{"formula": "H interstitial near where Al2SiO5 meets the (0001) face of GaN", "case": "2.5 Å into the amorphous Al2SiO5 from interface 1, the Ga face, (0001), of GaN against Al2SiO5, bonded to 1 O at charge +1, bonded to 1 Al + 1 Si at charge -1", "xc": "TASK", "remark": "one site in one model; shallow levels aren't counted; includes a wider rearrangement of the stack", "stable charge with the Fermi level at the VBM of GaN [e]": 1, "stable charge with the Fermi level at the CBM of GaN [e]": -1}
{"formula": "amorphous In-Ga-Zn-O (In:Ga:Zn = 5:1:3)", "case": "Zn atom (bonded to 4 O; 3.68 Å from the defect) at interstitial H (charge -1; as H on metal; nearest metals Zn at 1.7 Å, In at 1.9 Å, Zn at 2.6 Å, In at 3.2 Å and In at 3.3 Å)", "xc": "r2SCAN", "remark": "not checked against measurements; a learned potential made the glass; usually not the lowest form at this charge; includes a lasting rearrangement of the glass; without the cell's charged background, about 0.2 eV higher per unit of positive charge; with the core hole its sign may differ", "initial-state Zn 1s binding-energy shift (relative to its element's mean in the defect-free film) [eV]": -0.17, "initial-state Zn 1s binding-energy shift (relative to the same atom without the defect) [eV]": -0.34}
{"formula": "amorphous In-Ga-Zn-O (In:Ga:Zn = 1:3:6)", "case": "O atom (of a hydroxyl; neighbours Zn at 1.99 Å (which has 4 O), Zn at 2.01 Å (4 O), Zn at 2.04 Å (4 O); H at 0.971 Å; 0.97 Å from the defect) at interstitial H (charge +1; as a hydroxyl; nearest metals Zn at 2.5 Å, Zn at 2.5 Å, Zn at 2.6 Å, Ga at 3.1 Å and In at 3.6 Å)", "xc": "HSE06 on r²SCAN geometries", "remark": "such values missed their lab check; a learned potential made the glass; includes a lasting rearrangement of the glass", "quadrupole coupling C_Q of ¹⁷O [MHz]": -6.50, "field-gradient asymmetry η": 0.32}
{"formula": "initially clean Al(110) with 2.2 O atoms added per nm²", "case": "recoil ejection of Al from the surface, 0 K, 0.90 nm² cell, Al kicked outward along the normal, 6 Al-Al and 2 Al-O bonds to the surface, 1.29 Å below the topmost atom", "xc": "r²SCAN molecular dynamics", "remark": "this method missed its lab check on differences between elements' cohesive energies; it probably has to squeeze past another atom; from the kinematics of one elastic head-on hit from behind, so not a sputtering threshold", "minimum He ion energy to give the threshold recoil [eV]": 18.4, "minimum Ne ion energy to give the threshold recoil [eV]": 8.46, "minimum Ar ion energy to give the threshold recoil [eV]": 8.61, "minimum Kr ion energy to give the threshold recoil [eV]": 11.2, "minimum Xe ion energy to give the threshold recoil [eV]": 14.6, "minimum electron energy to give the threshold recoil [keV]": 93.4}
{"formula": "wurtzite GaN", "sg": "P63mc", "case": "In at the Ga position paired with Mg at the Ga position, charge 0, spin 1/2, about C1 symmetry, nucleus: N with 2 Ga at 1.89 Å, 1 Mg at 2.03 Å and 1 In at 2.07 Å, 3.24 Å from the atom with the most spin", "xc": "DD-PBE0 on HSE06 geometries", "remark": "may not be the lowest state of this charge; the cell is far too small for this state; sensitive to the k-mesh", "isotropic ¹⁴N hyperfine coupling a [MHz]": 0.81, "axial ¹⁴N hyperfine coupling b (A∥ = a + 2b) [MHz]": 2.02, "quadrupole coupling eQVzz/h of ¹⁴N [MHz]": -1.88, "net spin on the atom (in its Voronoi cell) [electrons]": 0.038}
{"formula": "In-Zn-O in the amorphous phase (In:Zn at. ratio 1:3)", "case": "O atom (of a hydroxyl; neighbours Zn at 1.91 Å (which has 4 O), In at 2.16 Å (5 O), In at 2.17 Å (6 O); H at 1.073 Å; 1.07 Å from the defect) at interstitial H (charge +1; as a hydroxyl; nearest metals Zn at 2.4 Å, Zn at 2.5 Å, In at 2.6 Å, In at 2.7 Å and In at 2.7 Å), 1 eV line broadening, absolute energy scale set by the measured peak of ZnO", "xc": "r²SCAN with half a core hole", "remark": "not checked against measurements; a learned potential made the glass", "peak cross-section of the O K-edge absorption (1st of 2 peaks) [Mb]": 0.77, "peak cross-section of the O K-edge absorption (2nd of 2 peaks) [Mb]": 1.51}
{"formula": "perovskite SrZrO3 with 1 In for Zr and 1 interstitial H in 8 formula units", "case": "lowest arrangement found, stress-free, space group P1, pseudocubic axes a ≤ b ≤ c", "xc": "LDA", "remark": "not checked against measurements; includes local shifts around the defects", "mean polar displacement of Zr along a [Å]": 0.010, "mean polar displacement of Zr along b [Å]": 0.005, "mean polar displacement of Zr along c [Å]": 0.018, "ionic polarization from formal charges [μC/cm²]": 2.2}
{"formula": "cubic Y2O3", "case": "F at the O position paired with F at the O position, in the q = 0 charge state", "xc": "r2SCAN", "Bader charge of Y (mean over 2 atoms 3.4 Å from the defect's centre) [e]": 2.22, "Bader charge of O (mean over 2 atoms 3.6 Å from the defect's centre) [e]": -1.45, "Bader charge of Y (one atom 3.9 Å from the defect's centre) [e]": 2.20, "Bader charge of O (one atom 4.0 Å from the defect's centre) [e]": -1.47, "Bader charge of Y (one atom 4.2 Å from the defect's centre) [e]": 1.41, "Bader charge of O (one atom 4.4 Å from the defect's centre) [e]": -1.47}
{"formula": "H-covered Si(111) with one adatom bound to each topmost Si", "case": "etch step (*Si)3Si(CH3) + HCl(g) → (*Si)2SiCl(CH3) + *SiH (HCl breaking the Si-Si back bond), in-plane cell area of 1.15 nm²", "xc": "RPBE//r²SCAN+rVV10", "remark": "r2SCAN+rVV10 missed its lab check on barriers; a lower path may exist", "activation barrier (from the adsorbed state) [eV]": 2.14, "transition-state energy (relative to the separated reactants) [eV]": 2.17, "reverse barrier [eV]": 1.30, "overall barrier (largest rise from any state to a later one) [eV]": 2.17}
{"formula": "4H-SiC", "case": "Al at the Si position paired with a vacant Si site, hexagonal and quasi-cubic Si sites, net spin 1 μB at charge 0 and 2 μB at charge -1, metastable configuration at charge 0", "xc": "r2SCAN", "remark": "the same atoms are lower as another defect; may be a broken-symmetry spin state; the spin is unsure; the pair isn't bound at some charges", "mass-weighted displacement ΔQ between the charge states (0/-1) [amu^½ Å]": 0.58, "largest displacement of an atom between the charge states (0/-1) [Å]": 0.11}
{"formula": "W(001)/o-Hf0.5Zr0.5O2/W(001) capacitor", "case": "Hf atom (bonded to 3 O at 2.03 to 2.10 Å, 2 W at 3.12 to 3.29 Å and 1 Hf at 3.39 Å; 2.3 Å from the defect's centre; 2.1 Å into the orthorhombic Hf0.5Zr0.5O2 from the electrode's outer plane that the polarization points towards) at an O vacancy (4.1 Å into the orthorhombic Hf0.5Zr0.5O2 from the electrode's outer plane that the polarization points towards) in a stack", "xc": "r²SCAN ΔSCF", "remark": "atoms' shifts narrowly missed their lab check; one small model of the interface; the oxide's binding energies are probably too high", "difference of the Hf 4f binding energy from that of gaseous HfF4 (the solid's counted from the Fermi level, and the gas's from the vacuum level) [eV]": -9.74}
{"formula": "cubic In2O3", "case": "Mg at the In position paired with Mo at the In position, charge +1, spin 1/2, on the In site with 6 O at a mean 2.18 Å and the In site with 6 O at a mean 2.19 Å, about C1 symmetry, nucleus: Mo with 6 O at 1.81 to 2.20 Å, part of the defect and with the most spin", "xc": "PBEsol on HSE06 geometries", "remark": "not checked against measurements", "quadrupole coupling eQVzz/h of ⁹⁵Mo [MHz]": -3.36}
{"formula": "single Bi adatom on bare rutile TiO2(110)", "case": "without surface reaction", "xc": "PBEsol", "remark": "the same calculation in r2SCAN+rVV10 missed its lab check; depends on the slab's thickness", "binding energy against the free atom (positive if bound) [eV]": 1.04}
{"formula": "Si-Si oxidation in the SiF3-SiH2SiH3 silicon cluster model by H2O2(aq)", "case": "3 additional explicit water molecules, 1 M etchant, stepwise oxidation", "xc": "r²SCAN-D4/SMD//B3LYP-D4", "remark": "this method missed its lab check", "Gibbs energy barrier at 25 °C (largest rise from the reactants or any minimum reached first) [kJ/mol]": 25.2, "log10 of the Eyring rate per bond in s⁻¹ (25 °C, 1 mol/L of etchant)": 8.4}
{"formula": "gas-phase reaction of the precursor Ir(hfac)(CO)2 with the co-reactant CH3OH, giving IrH(CH3O)(hfac)(CO)2 by oxidative addition", "case": "hfac: hexafluoroacetylacetonate", "xc": "r²SCAN-D4//ωB97X-D3(BJ)", "remark": "the same calculation in ωB97M-V missed its lab check on activation energies", "activation enthalpy at 298 K (from separated reactants, singlet path) [kJ/mol]": 128.1}
{"formula": "amorphous In-Ga-Zn-O (In:Ga:Zn = 5:1:6)", "case": "O atom (neighbours In at 2.06 Å (which has 6 O), In at 2.08 Å (5 O), In at 2.14 Å (6 O); 3.62 Å from the defect) at an O vacancy (charge 0; the missing O was bonded to 4 Zn; nearest metals Zn at 1.5 Å, Zn at 1.6 Å, Zn at 1.7 Å, Zn at 2.9 Å and Zn at 3.2 Å), 1 eV line broadening, absolute energy scale set by the measured peak of ZnO", "xc": "LAK with a full core hole on r²SCAN geometries", "remark": "such values missed their lab check; a learned potential made the glass", "onset of the O K-edge absorption (where the cross-section reaches 0.25 Mb) [eV]": 531.34, "centroid of the O K-edge absorption (over 528 to 548 eV) [eV]": 538.33, "peak energy of the O K-edge absorption (1st of 2 peaks) [eV]": 532.9, "peak energy of the O K-edge absorption (2nd of 2 peaks) [eV]": 537.5}
{"formula": "aminated monoclinic HfO2(001) slab with 3.8 NH2 and 3.8 OH per nm², both in bridge sites", "case": "C atom (bonded to 3 H and C; C-C 1.50 Å) of intact adsorbed acetylacetone (enol), coverage = 0.95/nm2", "xc": "HSE06 ΔSCF on r²SCAN+rVV10 geometries", "remark": "not checked against measurements; the surface is metastable, as it has a lower form; at best metastable, as a reacted form is lower", "core-level C 1s binding-energy shift (relative to C bonded to 3 H and C in gaseous Hacac, 1.50 Å from its heavy neighbour) [eV]": -0.58}
{"formula": "third transition state in the aqueous cleavage of the Si-Si bond of Si(OH)3-SiF3 (a cluster model of silicon) by water", "case": "3 further explicit waters, in pure water, associative path; at this point: H transfer", "xc": "ωB97M-V/SMD//B3LYP-D4", "intrinsic atomic orbital charge on the central Si [e]": 1.95, "intrinsic atomic orbital charge on the leaving Si [e]": 1.30}
{"formula": "5-atom platinum cluster supported on β-Si3N4(10-10) bearing 4.5 NH2 and 4.5 NH per square nanometre", "case": "lowest-energy structure found, unreacted with the surface", "xc": "rev-vdW-DF2", "remark": "the same calculation in r2SCAN+rVV10 missed its lab check; an atom lies within the surface; may include a change of the surface itself; a lower flat form between the capping groups may have been missed; rests on an intact structure that is metastable against reacting with the surface; the flat form isn't level", "energy to detach one atom as an isolated adatom [eV]": 1.91}
{"formula": "aluminum grain boundary diffusion in fcc rhodium at the Σ9 (221)[1-10] symmetric tilt GB", "xc": "PBEsol", "remark": "the same calculation in r2SCAN missed its lab check", "activation energy including any defect formation (along [1-10]) [eV]": 1.79, "activation energy including any defect formation (along [11-4]) [eV]": 2.38, "activation energy in the easiest direction minus the bulk's [eV]": -2.02, "activation energy in the easiest direction minus the bulk's, plus the segregation energy [eV]": -2.11}
{"formula": "Co", "sg": "P63/mmc", "case": "unsupported 1.84-nm-thick nanosheet with (11-20) faces, made, 15-atomic-layer-thick film", "xc": "PBEsol", "remark": "a lower magnetic state may have been missed", "density of states at the Fermi level [states/(eV atom)]": 0.798}
{"formula": "H2O(ads) on I-precovered Mo(110) with an I areal density of 6.2 × 10^14 cm⁻²", "case": "A = 1.12 nm²", "xc": "rev-vdW-DF2", "shortest bond from adsorbate O to surface Mo [Å]": 2.33, "longest O-H bond length within the adsorbate [Å]": 0.99}
{"formula": "SiF4 on Si-terminated PtSi(011) (cell axes b < a < c) pre-covered with 10.1 Si/nm²", "case": "A = 1.58 nm²", "xc": "optB88-vdW//rev-vdW-DF2", "remark": "the same calculation in rev-vdW-DF2 missed its lab check on clean surfaces", "adsorption energy (negative if bound) [eV]": -0.32, "change in adsorption energy from the clean surface (positive if weaker) [eV]": -0.02}
{"formula": "cubic Sc2O3", "sg": "Ia-3", "case": "interstitial Ni", "xc": "DD-RSH-CAM", "remark": "a lower state may be missing; a further charge may be stable; a charge may not be stable; the carriers may be the host's own; this method missed its lab check", "highest stable charge [e]": 4}
{"formula": "reaction Ti(N(CH3)2)2Cl2* → Ti(N(CH3)2)2Cl* + Cl* on Al-terminated γ-TiAl(110) precovered with 17.5 Al per nm²", "case": "A = 1.37 nm²", "xc": "harmonic transition-state theory on RPBE//rev-vdW-DF2", "remark": "may be too fast, as any rise to the separated fragments isn't counted", "log10 of the reaction probability per collision from the gas (300 °C)": -14.0}
{"formula": "amorphous In-Ga-Zn-O (In:Ga:Zn = 2:3:1)", "case": "O atom (bonded to 3 In and 1 Zn; 3.23 Å from the defect) at an O vacancy (charge +2; the missing O was bonded to 1 In and 2 Ga; nearest metals Ga at 1.9 Å, In at 2.0 Å, Ga at 2.2 Å, In at 2.9 Å and Ga at 3.6 Å)", "xc": "r2SCAN", "remark": "not checked against measurements; a learned potential made the glass; includes a lasting rearrangement of the glass; without the cell's charged background, about 0.2 eV higher per unit of positive charge; with the core hole its sign may differ", "initial-state O 1s binding-energy shift (relative to its element's mean in the defect-free film) [eV]": -0.32, "initial-state O 1s binding-energy shift (relative to the same atom without the defect) [eV]": -0.03}
{"formula": "strontium oxide (SrO)", "sg": "Fm-3m", "case": "(100) slab, slab thickness: 15.5 Å, surface cell: 1×1 (relaxed), spacing of the cleaved atomic planes: 2.58 Å, termination: Sr/O on each side, site: outermost Sr", "xc": "r2SCAN", "outward displacement from the bulk site [Å]": -0.03, "lateral displacement from the bulk site [Å]": 0.00, "Bader charge [e]": 1.54, "shortest Sr-O distance [Å]": 2.523}
{"formula": "reactant complex of the gas-phase abstraction Rh(MeCp)(chd) + CH3 → Rh(cyclo[CH2CHCHCHCHCH])(MeCp) + CH4", "case": "doublet; chd: 1,3-cyclohexadiene", "xc": "PBE0-D3(BJ)//ωB97X-D3(BJ)", "remark": "not checked against measurements", "enthalpy at 298 K relative to the separated reactants [kJ/mol]": -29.6}
{"formula": "α-cristobalite SiO2(101) surface with 4.9 single silanol groups per nm²", "case": "C atom (in C6H15HfO3; bonded to 2 H, O and C; one of 3 alike) of the adsorbed product of the step O-H* + Hf(OEt)4 → O-Hf(OEt)3* + EtOH, coverage = 0.61/nm2", "xc": "HSE06 ΔSCF on r²SCAN+rVV10 geometries", "remark": "not checked against measurements; the product may have lower forms", "core-level C 1s binding-energy shift (relative to C bonded to 2 H, O and C in gaseous Hf(OEt)4) [eV]": -0.13}
{"formula": "Ti(CH3)* dissociation to Ti(CH2)* and H* on C54-phase TiSi2(131) with mixed Si/Ti termination (indexed with a < b < c)", "xc": "optB88-vdW//rev-vdW-DF2", "remark": "the same calculation in rev-vdW-DF2 missed its lab check", "activation barrier from the adsorbed reactant [eV]": 1.06}
{"formula": "gaseous Si(GeH3)(NMe2)3", "case": "name: tris(dimethylamino)(germyl)silane", "xc": "ωB97X-D3(BJ)", "zero-point energy [eV]": 7.459}
{"formula": "F-covered monoclinic ZrO2(-111), 18.0 F atoms/nm²", "case": "reaction Zr* + 4 F* + H2(g) → Zr vacancy + ZrHF3(g) + HF(g) at a top Zr atom (originally bonded to 6 F; already out on the surface, 6.4 Å from its lattice site), restructured surface, 1.33 nm² supercell", "xc": "r²SCAN+rVV10", "remark": "this method missed its lab check on which materials etch; the surface has many rebuilt forms, and lower ones may exist; the surface is metastable, as it has a lower form", "overall reaction energy per atom removed [eV]": 4.78}